LaF3(0001) slab, ligand transfer F* + SiCl2(CH3)2 → Cl* + SiFCl(CH3)2, which hands Cl to a top La atom (originally bonded to 9 F), 1.33 nm² slab cell by rev-vdW-DF2//r2SCAN+rVV10 (remark: r2SCAN+rVV10 missed its lab check on barriers; other bonds change too) => activation energy from the adsorbed state 0.64 eV, ETS − E_separated reactants 0.09 eV, reverse activation energy from the adsorbed products 1.21 eV, max_(i<j) (Ej − Ei) along the reaction path, including desorption 0.65 eV
H/O/TiN(111) with a full O layer on the next-layer N sites and an H:O ratio of 1:3, H sitting on O, reaction O-H* + CoCp2 → O-Co(C5H5)* + CpH (CoCp2 = bis(cyclopentadienyl)cobalt), in-plane cell area 0.93 nm² by RPBE//r2SCAN+rVV10 (remark: r2SCAN+rVV10 missed its lab check on barriers; from a constrained structure, not a true saddle) => activation barrier from the adsorbed state 0.73 eV, energy of the transition state with respect to the separated reactants 0.79 eV
bare (10-10) face of hexagonal wurtzite ZnO, ligand transfer O* + COCl2 → O-COCl* + Cl*, which hands Cl to a top Zn atom (originally bonded to 3 O), 1.34 nm² slab cell by r2SCAN+rVV10 (remark: not checked against measurements) => activation energy from the adsorbed state 0.06 eV, ETS − E_separated reactants -0.78 eV, reverse activation energy 2.33 eV, largest cumulative energy rise between any state and a later one on the reaction pathway 0.06 eV
clean Cu(111) surface, reaction Ru(EtCp)2 → Ru(EtCp)* + EtCp* (Ru(EtCp)2 = bis(ethylcyclopentadienyl)ruthenium) at a full inhibitor layer of CF3COOH (bound by CF3COOH → C2O2F3* + ½ H2; 6.1 per nm²), less one molecule per cell,, in-plane cell area 1.48 nm² by optB88-vdW//r2SCAN+rVV10 (remark: not checked against measurements; a surface atom is drawn up, over an unknown barrier; from a constrained structure, not a true saddle; the adsorbed precursor is ionized, so this holds only at about one per cell; the inhibitors move aside, over an unknown barrier) => activation barrier from the adsorbed state 4.09 eV
a-Si3N4 with 4.3 NH2/nm² and 4.3 NH/nm², reaction [C5H7O2]* + Hf(OiPr)4 → OiPr* + [C5H7O2]Hf(OiPr)3 (Hf(OiPr)4 = tetraisopropoxohafnium) at a full inhibitor layer of acetylacetone (enol) (bound by Hacac + NH2* → C5H7O2* + NH3; 3.4 per nm²), less one molecule per cell,, in-plane cell area 1.16 nm² by ωB97M-V//r2SCAN+rVV10 (remark: not checked against measurements; crowded by its periodic images; its edge-sharing tetrahedra may be unusually reactive; one patch of a glass that a learned potential made; the slab has a lower form) => activation barrier from the adsorbed state 2.90 eV
Cl-covered Si(001)-2×1, strained by +1.5% in its plane, reaction Sn (second layer) + Si (top layer) → Sn (top layer) + Si (second layer) (direct exchange between the top two layers; the two bonded atoms swap places directly, with no adatom or vacancy to help), 2.44 nm² cell by HSE06-D3(BJ)//r2SCAN+rVV10 (remark: not checked against measurements) => barrier height 3.49 eV, reverse activation energy 3.42 eV
Ru(0001), with a full layer of H in fcc hollows, reaction HfCl4 → HfCl3* + Cl*, 1.01 nm² cell by RPBE//r2SCAN+rVV10 (remark: r2SCAN+rVV10 missed its lab check on barriers) => activation barrier from the adsorbed state 1.84 eV, energy of the transition state with respect to the separated reactants 2.11 eV
monoclinic ZrO2(-111) with 4.5 bridging OH nm⁻², etch step *Zr + *OH + HF(g) + NH3(g) → *Zr-F + H2O(g) + NH3(g) (HF turning OH into H2O, with NH3 as the proton's relay), 1.33 nm² slab cell by r2SCAN+rVV10 (remark: not checked against measurements; no saddle was found; the barrier from the intact adsorbed state is unknown) => ETS − EIS 0.00 eV, max_(i<j) (Ej − Ei) along the reaction path, including desorption 1.88 eV
clean Si(001)-(2×1) surface with one P substituted just below the reaction site, reaction SiH3CH3(g) → SiH2CH3* + H* (dissociative adsorption) at the two atoms of one dimer (bare Si and bare Si), in-plane supercell area 2.36 nm² by HSE06-D3(BJ)//r2SCAN+rVV10 (remark: r2SCAN+rVV10 missed its lab check on barriers; its electronic state is in doubt) => activation energy from the adsorbed state 0.25 eV, ETS − E(separated reactants) -0.43 eV, reverse activation energy 2.09 eV, max(Ej − Ei) over all states i and later states j of the reaction path 0.25 eV
otherwise H-covered Si(001)-2×1, with one Sb atom in the nearest like top site that isn't bonded to the site, reaction Si2H6(g) → SiH3* + SiH3* (dissociative adsorption) at the two atoms of one dimer (bare Si and bare Si), no H on Sb, 2.36 nm² cell by rev-vdW-DF2//r2SCAN+rVV10 (remark: r2SCAN+rVV10 missed its lab check on barriers) => activation energy from the adsorbed state 0.52 eV, ETS − E(separated reactants) 0.07 eV, reverse activation energy 2.58 eV, max(Ej − Ei) over all states i and later states j of the reaction path 0.52 eV
clean Si(001)-(2×1), reaction SiH4(g) → SiH3* + H* (dissociative adsorption; SiH3 goes to the C atom and H to the Si atom) at the two atoms of one dimer (bare Si and bare C), in-plane supercell area 2.36 nm² by rev-vdW-DF2//r2SCAN+rVV10 (remark: r2SCAN+rVV10 missed its lab check on barriers) => activation energy from the adsorbed state 0.11 eV, ETS − E(separated reactants) -0.14 eV, reverse activation energy 1.91 eV, max(Ej − Ei) over all states i and later states j of the reaction path 0.11 eV
hydrogen-passivated silicon (111) surface, reaction BH3(g) + H* → BH2* + H2(g) (exchange with a surface group; the two bonds swap partners) at a surface Si atom, in-plane supercell area 1.15 nm² by RPBE//r2SCAN+rVV10 (remark: not checked against measurements; a higher saddle may lie on the way; no saddle was found) => activation energy from the adsorbed state 0.59 eV
AlN(10-10) with NH2 on every surface Al and H on every surface N, one per atom, reaction N-AlMeCl* + NH3 → N-AlCl(NH2)* + CH4 (co-reactant's ligand exchange; following N-H* + AlMe2Cl → N-AlMeCl* + CH4; the grafted Al is bonded to one N and one NH2 of the surface), in-plane supercell area 0.93 nm² by r2SCAN+rVV10 (remark: this method missed its lab check on barriers) => activation energy from the adsorbed state 1.60 eV, ETS − E(separated reactants) 1.15 eV, reverse activation energy from the adsorbed products 2.46 eV, ΔE‡_overall, largest rise from any state to a subsequent one, desorption step included 1.60 eV
hydroxyl-covered α-Al2O3(0001) surface bearing 15.3 bridging OH groups nm⁻², reaction O-H* + SiH2Cl2 → O-SiH2Cl* + HCl (first ligand exchange), in-plane supercell area 1.37 nm² by RPBE//r2SCAN+rVV10 (remark: r2SCAN+rVV10 missed its lab check on barriers) => activation energy from the adsorbed state 0.57 eV, ETS − E(separated reactants) 1.04 eV, reverse barrier (from the adsorbed state) 0.16 eV, ΔE‡_overall, largest rise from any state to a subsequent one, desorption step included 1.04 eV
chlorinated monoclinic HfO2(-111) surface at a Cl coverage of 9.2 nm⁻², ligand transfer Cl* + Zn(C2H5)2 → C2H5* + ZnCl(C2H5), which hands C2H5 to a top Hf atom (originally bonded to 4 O and 3 Cl), 1.31 nm² slab cell by RPBE//r2SCAN+rVV10 (remark: r2SCAN+rVV10 missed its lab check on barriers; a lower path may exist; includes the strain of a crowded layer; the products lie above the transition state; the saddle covers only part of the step) => activation energy from the adsorbed state 1.53 eV, ETS − E_separated reactants 1.88 eV
ZnF2(110) slab, ligand transfer F* + Hhfac → hfac* + HF, which hands hfac to a top Zn atom (originally bonded to 5 F), 1.65 nm² slab cell by r2SCAN+rVV10 (remark: this method missed its lab check on barriers; a lower path may exist; no saddle was found; the product has a lower form) => activation energy from the adsorbed state 1.30 eV, max_(i<j) (Ej − Ei) along the reaction path, including desorption 1.30 eV
Cl-terminated α-cristobalite SiO2(101) (4.9 Cl/nm²), reaction Ru(tmm)(CO)3 → Ru(tmm)(CO)2* + CO (Ru(tmm)(CO)3 = tricarbonyl(trimethylenemethane)ruthenium), in-plane cell area 1.63 nm² by optB88-vdW//r2SCAN+rVV10 (remark: r2SCAN+rVV10 missed its lab check on barriers) => activation barrier from the adsorbed state 1.74 eV, energy of the transition state with respect to the separated reactants 1.14 eV
a-TiO2 with an OH site density of 4.1 sites/nm², reaction O-H* + MoO2Br2 → O-MoO2Br* + HBr, in-plane cell area 1.46 nm² by optB88-vdW//r2SCAN+rVV10 (remark: r2SCAN+rVV10 missed its lab check on barriers; a higher saddle may lie on the way; a lower path may exist; one patch of a glass that a learned potential made) => activation barrier from the adsorbed state 0.46 eV, energy of the transition state with respect to the separated reactants -0.74 eV
a-SiCN:H with 39 at.% H (modeled as Si36N22C28H54), reaction Si-H + H2 → Si-H + H2 of one molecule with one Si-H bond, bond with min. ETS among those tested by r2SCAN+rVV10 (remark: barely checked against measurements; the glass is a bond-switching model; probably about 0.2 eV too low, to judge by coupled cluster on molecules) => activation energy Ea from the lowest-energy pre-reaction state at the bond 1.60 eV
clean Mo(110) surface, reaction Ru(C6H6)(chd) → C12H13Ru* + H* (by C-H scission; Ru(C6H6)(chd) = (benzene)(1,3-cyclohexadiene)ruthenium), in-plane cell area 1.12 nm² by rev-vdW-DF2//r2SCAN+rVV10 (remark: r2SCAN+rVV10 missed its lab check on barriers; crowded by its periodic images; the adsorbed molecule has a nearly broken bond) => activation barrier from the adsorbed state 1.42 eV
amorphous Ta2O5 with 4.7 OH per nm², reaction O-H* + Ru(EtCp)(dmpd) → O-Ru(EtCp)* + Hdmpd (Ru(EtCp)(dmpd) = (2,4-dimethylpentadienyl)(ethylcyclopentadienyl)ruthenium), 1.27 nm² cell by r2SCAN+rVV10 (remark: this method missed its lab check on barriers; a lower path may exist; one patch of a glass that a learned potential made; the saddle may be that of another motion; the slab has a lower form) => activation barrier from the adsorbed state 0.70 eV, energy of the transition state with respect to the separated reactants -0.77 eV
bare C54-phase TiSi2(001), reaction EtOH → OEt* + H* (by O-H scission; EtOH = ethanol), in-plane cell area 1.57 nm² by r2SCAN+rVV10 (remark: this method missed its lab check on barriers; the slab has a lower form) => activation barrier from the adsorbed state 0.54 eV, energy of the transition state with respect to the separated reactants -0.70 eV
amorphous Si2N2O surface model with NH2, OH and NH groups at respective areal densities of 1.7, 3.4 and 3.4 nm⁻², reaction O-H* + MoOCl4 → O-MoOCl3* + HCl, in-plane cell area 1.18 nm² by rev-vdW-DF2//r2SCAN+rVV10 (remark: r2SCAN+rVV10 missed its lab check on barriers; its edge-sharing tetrahedra may be unusually reactive; one patch of a glass that a learned potential made; the slab has a lower form) => activation barrier from the adsorbed state 0.37 eV, energy of the transition state with respect to the separated reactants -0.60 eV
clean 2×1 surface of pseudomorphic Si0.75Ge0.25(001) with the Si in-plane lattice parameter (in-plane strain −1.0%), reaction GeH4(g) → GeH3* + H* (dissociative adsorption) at the two atoms of one dimer (bare Si and bare Si), in-plane supercell area 2.36 nm² by r2SCAN+rVV10 (remark: this method missed its lab check on barriers; one random arrangement of the alloy) => activation energy from the adsorbed state 0.35 eV, ETS − E(separated reactants) -0.06 eV, reverse activation energy 2.28 eV
Pt(111) with 3.7 F per nm² on its terrace, etch step *PtF3 + *F → PtF4(g) (the Pt is an adatom, and takes F from the terrace), 1.07 nm² cell by rev-vdW-DF2//r2SCAN+rVV10 (remark: not checked against measurements; its electronic state is in doubt) => activation energy barrier 0.61 eV, reverse activation energy from the adsorbed products 0.58 eV
H-passivated Si(001)-2×1, except at the reaction site, with a single subsurface Ga atom just below that site, reaction Cl* + H* → HCl(g) (recombinative desorption) at the two atoms of one dimer (Si-Cl and Si-H), in-plane supercell area 2.36 nm² by RPBE//r2SCAN+rVV10 (remark: r2SCAN+rVV10 missed its lab check on barriers) => barrier height 2.19 eV, reverse activation energy from the adsorbed products 0.17 eV, ΔE‡_overall, largest rise from any state to a subsequent one, desorption step included 2.19 eV
clean Si(001)-(2×1), reaction Ge (second layer) + Si (top layer) → Ge (top layer) + Si (second layer) (direct exchange between the top two layers; the two bonded atoms swap places directly, with no adatom or vacancy to help), in-plane supercell area 2.36 nm² by HSE06-D3(BJ)//r2SCAN+rVV10 (remark: not checked against measurements; a bare dimer is flat rather than buckled in some state) => barrier height 1.71 eV, reverse activation energy 1.79 eV
clean GaN(10-10), reaction MoO2Cl2 → MoO2Cl* + Cl* (dissociative adsorption), in-plane supercell area 0.99 nm² by HSE06-D3(BJ)//r2SCAN+rVV10 (remark: r2SCAN+rVV10 missed its lab check on barriers; a higher saddle may lie on the way; the saddle covers only a later part of the step; the saddle may be that of another motion) => Ea from the start of the path 0.50 eV, ETS − E(separated reactants) -3.36 eV, reverse activation energy 0.32 eV
Cl-terminated Ge(100)-(2×1), one Cl per dimer atom, etch step (*Ge)2(*GeCl)GeCl + Cl2(g) → (*Ge)2GeCl2 + *GeCl2 (Cl2 breaking the Ge-Ge dimer bond), 1.28 nm² slab cell by r2SCAN+rVV10 (remark: this method missed its lab check on barriers; a lower path may exist; its electronic state is in doubt) => activation energy from the adsorbed state 1.07 eV, ETS − E_separated reactants 0.89 eV, reverse activation energy 2.63 eV, largest cumulative energy rise between any state and a later one on the reaction pathway 1.07 eV
clean W(110) surface, reaction ZrCp(NMe2)3 → C11H22N3Zr* + H* (by C-H scission; ZrCp(NMe2)3 = (cyclopentadienyl)tris(dimethylamido)zirconium), in-plane cell area 1.13 nm² by RPBE//r2SCAN+rVV10 (remark: r2SCAN+rVV10 missed its lab check on barriers; crowded by its periodic images; the adsorbed molecule has a nearly broken bond) => activation barrier from the adsorbed state 0.82 eV
otherwise clean Si0.25Ge0.75(001)-2×1, reaction Cl* + H* → HCl(g) (recombinative desorption) at the two atoms of one dimer (Si-Cl and Si-H), in-plane supercell area 2.51 nm² by r2SCAN+rVV10 (remark: this method missed its lab check on barriers; a lower path may exist; no saddle was found; one random arrangement of the alloy) => barrier height 2.88 eV